First-principles data

TlAcSeS (R3m, #160) by r2SCAN+rVV10 => calculated bandgap 2.31 eV
lanthanum magnesium palladium germanide La₂MgPd₃Ge₄ (P4̄m2, #115) by r2SCAN => zz component of the La electric-field-gradient tensor in its principal axis system 6.38 ×10²¹ V/m², EFG asymmetry parameter η at the La site 0.06, absolute value of the nuclear quadrupole coupling constant of lanthanum 31.8 MHz, highest La NQR frequency 6.81 MHz, zz component of the Mg electric-field-gradient tensor in its principal axis system -0.49 ×10²¹ V/m², EFG asymmetry parameter η at the Mg site 0.00